With PET-OMat-S (machine-learned potential), we obtain for ZrTaAg intermetallic in P4/nmm a min. optical phonon freq. at Γ (imag. as negative) of 77.21 1/cm. With vdW-DF-cx, we obtain for Hf8PtAu15Al8 in F-43m (remark: doubtful) a DOS within ~0.4 eV of E_F of 0.281 states/eV per atom. With hybrid DFT (HSE06), we obtain for the point defect Sn_Al in Rh4Al intermetallic in I4/m (16.7% Sn) a DOS within ~0.4 eV of E_F of 0.589 states/eV per atom. Calculations on Rh5Si3 in Pbam with SCAN yield a DOS within ~0.4 eV of E_F of 0.448 states/eV per atom. Calculations on a neutral Al-on-Mn antisite in ScMn4Al8 in I4/mmm (26-atom cell) with DFT (r2SCAN) yield a DOS within ~0.4 eV of E_F of 0.505 states/eV per atom. With r2SCAN+D3(BJ), we obtain for a sheet of vanadium tin selenide (VSn4Se10) in C2/m (1 layer) a DOS within ~0.2 eV of E_F of 0.134 states/eV per atom, a degree of spin polarisation around E_F of 86.18 % and a highest spin moment of any atom of 1.268 Bohr magnetons. With DFT-PBEsol, we obtain for the neutral point defect V_Ni (site 1 of 2) in Ni2CuAl3 intermetallic in P21/m (24-atom cell) a DOS within ~0.4 eV of E_F of 0.303 states/eV per atom. With DFT-PBEsol, we obtain for the neutral point defect Ta_Nb in tantalum niobium oxide (TaNbO5) in C2 (28-atom cell, from the pure elements) a defect formation energy of -0.60 eV.